Computed values

Formula  Space group  Case  Method  Density of states within about 0.2 eV of the Fermi level [states/eV per atom]
orthorhombic LaPdGa2Si (010)  No. 44  12.6 Å thick layer  r2SCAN+SOC  0.382